{"formula": "m-HfO2", "case": "complex of Hf-site Mg and Hf-site Sn (Mg_Hf–Sn_Hf), charge -1, spin 1/2, about C1 symmetry, nucleus: O with 1 Sn at 2.04 Å and 2 Hf at 2.07 to 2.18 Å, 2.72 Å from the atom with the most spin", "xc": "DD-PBE0 on HSE06 geometries", "remark": "this charge is never the stable one", "Fermi contact hyperfine coupling a_iso of ¹⁷O [MHz]": -7.43, "electron–nuclear dipolar coupling constant T for ¹⁷O (A∥ = A_iso + 2T) [MHz]": -7.49, "e²qQ/h for ¹⁷O [MHz]": -4.00, "∫(ρ↑ − ρ↓) dV over the atom's Voronoi cell [electrons]": 0.040}